With DFT (r2SCAN), we obtain for silver on the Co sublattice at the Σ11 (113)[1-10] symmetric tilt grain boundary in fluorite CoSi2 (1.07 solute atoms per nm²) (remark: not checked against measurements) a segregation energy from the same sort of site in bulk CoSi2 (negative if bound) (most stable site) of -0.80 eV.